Computed values

rhombohedral Hf3Ge3N8 (R-3m, rhombohedral) / PBEsol+SOC (remark: doubtful: it includes the strain energy of another functional's geometry) / energy of mixing ΔE_mix (reference states: Ge3N4 and Hf3N4, both in space group Fd-3m) 165.5 meV per atom
rhombohedral Hf5GeN8 (R-3m, rhombohedral) / DFT-LDA (remark: doubtful: it includes the strain energy of another functional's geometry) / energy of mixing ΔE_mix (reference states: Ge3N4 and Hf3N4, both in space group Fd-3m) 105.6 meV per atom